Computed values

α-Al2O3 (R-3c), W on Al's site, net spin 0 μB at charge -3 and 1 μB at charge -4 / HISS (remark: one charge is never the lowest (negative U); an unsure charge correction; a lower state was found) / mass-weighted structural difference ΔQ = (Σ m<sub>i</sub> ΔR_i²)^½ between charge states -3 and -4 9.80 amu^½ Å / maximum atomic displacement between charge states -3 and -4 1.29 Å
Ru(CH2CHCHCH2)(PhEt) adsorbed on Ru(0001) precovered with 0.6 PhEt per nm², 1.59 nm² cell, PhEt: ethylbenzene / r²SCAN+rVV10//rev-vdW-DF2 (remark: the same calculation in rev-vdW-DF2 missed its lab check on clean surfaces; a bond is so stretched that an adsorbate may be little more than its pieces) / change in adsorption energy relative to the clean surface (positive = weaker binding) 0.49 eV
gas-phase abstraction Ru(MeCp)2 + CH3 → Ru(cyclo[C(CH2)CHCHCHCH])(MeCp) + CH4 / PW6B95-D3(BJ)//ωB97X-D3(BJ) (remark: the same calculation in ωB97M-V missed its lab check on transition metals' reaction enthalpies) / H(products) − H(reactants) at 298 K -57.4 kJ mol⁻¹
gas-phase formation of Ti(NH<sub>2</sub>)<sub>2</sub>Cl<sub>2</sub> and HCl from Ti(NH<sub>2</sub>)Cl<sub>3</sub> and NH<sub>3</sub> by protonolysis / PW6B95-D3(BJ)//ωB97X-D3(BJ) (remark: the same calculation in ωB97M-V missed its lab check on transition metals' reaction enthalpies) / H(products) − H(reactants) at 298 K 69.7 kJ mol⁻¹
ferroelectric SrBi2Ta2O9, Ir on Bi's site / hybrid DFT (HSE06) (remark: a further charge may be stable) / minimum stable charge state -2 e
amorphous In-Ga oxide (In:Ga = 1:1), O vacancy with one H 3.4 Å away (charge 0; as H on metal; the missing O was bonded to 3 In and 1 Ga; the metals nearest to the vacant site are In at 1.6 Å, Ga at 2.2 Å, In at 2.3 Å, In at 3.3 Å and Ga at 3.6 Å) / DFT (r2SCAN) (remark: not checked against measurements; a learned potential made the glass; this form is never the stable one in HSE06) / second-moment width √M<sub>2</sub> of the full In, Ga and H ESR hyperfine envelope 349.5 mT / RMS field spread σ<sub>B</sub> of the whole In, Ga and H EPR hyperfine pattern about its center of gravity (largest single-nucleus contribution excluded) 76.1 mT / spin-density participation ratio normalised to a cell of about 180 atoms 0.040
monoclinic hafnium oxide, V<sub>O</sub>–Sc<sub>Hf</sub> complex, charge 0, spin 1/2, on the O site with 3 Hf at a mean 2.08 Å, about C1 symmetry, nucleus: O with 2 Hf at 2.02 to 2.04 Å and 1 Sc at 2.12 Å, 3.65 Å from the atom with the most spin / hybrid DFT (HSE06) / isotropic part of the ¹⁷O hyperfine tensor -9.09 MHz / ¹⁷O anisotropic HFCC A<sub>aniso</sub> (A∥ = A<sub>iso</sub> + 2A_aniso) -2.40 MHz / e²qQ/h for ¹⁷O 0.84 MHz / nuclear quadrupole coupling asymmetry η 0.48 / ∫(ρ↑ − ρ↓) dV over the atom's Voronoi cell 0.035 electrons / atomic s spin population ρ<sub>s</sub> (PAW sphere) 0.001 electrons
substrate-free ZrO<sub>2</sub> film with a thickness of 12 cation layers, cut parallel to the (011) plane of the polar Pca21 crystal, polar axis along c, 3 H<sub>2</sub>O adsorbed on each surface and 1 H⁺ transferred from the positive to the negative surface per 38 Å² cell / LDA on r²SCAN+rVV10 geometries (remark: not checked against measurements) / surface formation energy (mean of both faces, relative to the crystal and free H2O at 0 K) -0.50 J/m2 / energy with respect to the bulk monoclinic (P21/c) phase and isolated H<sub>2</sub>O at 0 K -58.0 meV per cation